Simulation summary

Formula  Symmetry  System  Method  Frequency of the lowest Γ-point optical mode (negative values denote imaginary frequencies) [cm⁻¹]
ScZrC₄  No. 191  -  PBEsol  -165.6
monoclinic benzene (C6H6)  P21/c  -  LDA  44.87
RhLa₃S₂  No. 139  -  PET-OMat-S (machine-learned potential)  58.81
PbGe3  P-4m2  on the lattice of SnGe3  r2SCAN  42.06